Calculated properties

Compound & Symmetry & Functional & Remark & Result \\
\hline
CaAu2Zn4 & P42/mnm & r2SCAN & - & wavelength (dip in reflectance) 480 nm; reflectance (dip in reflectance) 62 % \\
SrMgF4 & Cmc21 & r2SCAN & - & nearest neighbours (Mg–F) 1.94 Å; nearest neighbours (Sr–F) 2.45 Å \\
Ca3Co(SeO3)4 & I41/a & r²SCAN+U & - & mean Bader basin volume (Ca) 12.1 Å³; mean Bader basin volume (Co) 12.1 Å³; mean Bader basin volume (Se) 18.3 Å³; mean Bader basin volume (O) 16.6 Å³ \\
Ba4SbBr3 & P2/c & r²SCAN+rVV10 & - & electrons per atom (filled shells, Ba 5p) 5.9; band centre from the Fermi level (filled shells, Ba 5p) -15.02 eV; electrons per atom (filled shells, Sb 5s) 1.8; band centre from the Fermi level (filled shells, Sb 5s) -8.98 eV; electrons per atom (filled shells, Sb 5p) 5.0; band centre from the Fermi level (filled shells, Sb 5p) -2.21 eV \\
Tl3MnCl5 & I4/mcm & r²SCAN+U+rVV10 & - & volume 27.7 Å³ per atom \\
Sr4Au3Zn & Pmm2 & r2SCAN & - & interband ε2 (0.5 eV) 57; interband ε2 (0.75 eV) 45; interband ε2 (1 eV) 29; interband ε2 (1.25 eV) 19; interband ε2 (1.5 eV) 13; interband ε2 (2 eV) 5.9 \\
Ca6Rh5O15 & R32 & HSE06 & - & calculated least direct gap 1.44 eV \\
Sc7C5 & C2/m & r2SCAN & - & elastic constant (C11) 258 GPa; elastic constant (C12) 56.7 GPa; elastic constant (C13) 88.3 GPa; elastic constant (C22) 291 GPa; elastic constant (C23) 55.0 GPa; elastic constant (C33) 219 GPa \\
HfCuGe & I4/mmm & r2SCAN & - & field gradient Vzz (Hf) -0.61 ×10²¹ V/m²; field gradient's asymmetry (Hf) 0.00; quadrupole coupling size (Hf) 49.9 MHz; highest NQR line (Hf) 10.7 MHz; field gradient Vzz (Cu) -1.35 ×10²¹ V/m²; field gradient's asymmetry (Cu) 0.86 \\
LaMgCuGa & F-43m & r2SCAN & - & formation energy -0.33 eV per atom \\
TiTaWRh & F-43m & r2SCAN & - & plasma frequency 3.18 eV; rms Fermi velocity 4.47 ×10⁵ m/s; resistivity times mean free path 23.3 ×10⁻¹⁶ Ω m² \\
CuInZrTe2Se & Cmcm & r²SCAN+rVV10 & - & elastic constant (C11) 85.9 GPa; elastic constant (C12) 25.9 GPa; elastic constant (C13) 15.3 GPa; elastic constant (C22) 62.0 GPa; elastic constant (C23) 17.4 GPa; elastic constant (C33) 114 GPa \\
In8Ga3 & C2/m & r2SCAN & elastically unstable & elastic constant (C44) -0.5 GPa; elastic constant (C55) 5.1 GPa; elastic constant (C66) 12.5 GPa; elastic constant (C15) -2.8 GPa; elastic constant (C25) -4.5 GPa; elastic constant (C35) -0.5 GPa \\
Sr2Ca2CoFe3O12 & Pm & r²SCAN+U & - & field gradient Vzz (Co) 13.4 ×10²¹ V/m²; field gradient's asymmetry (Co) 0.15; quadrupole coupling size (Co) 136 MHz; highest NQR line (Co) 29.2 MHz \\
FeNiPt2 & I4/mmm & r2SCAN & - & magnetic moment 1.24 μB per atom \\
Ba2CmMoO6 & P-1 & r²SCAN+U & - & field gradient Vzz (Ba) 4.19 ×10²¹ V/m²; field gradient's asymmetry (Ba) 0.95; quadrupole coupling size (Ba) 23.9 MHz; highest NQR line (Ba) 13.6 MHz; field gradient Vzz (Mo) 6.58 ×10²¹ V/m²; field gradient's asymmetry (Mo) 0.16 \\